Calculated properties

## Ti₃SrBa₂O₉ (space group #25), +1% strain applied along the [010] axis
PBE results
maximum first-shell Ba–neighbour separation r_max: 2.981 angstrom
mean transverse normal strain: -0.418 %